DFT results

| Formula | System | Method | Remark | Equivalent sphere diameter below which it is more stable than the α (corundum, R-3c) phase (at that phase's density) [nm] |
|---|---|---|---|---|
| a Wulff-shaped particle of θ (C2/m) Al2O3 | bare, from bulk and surface energies alone | r²SCAN+rVV10 | this method missed its lab check | 4.2 |